DFT results

Within r2SCAN+rVV10, La₄SiBiN (Cmcm) is found to have a total spin mag. moment incl. SO coupling of 1.36 μB per formula unit.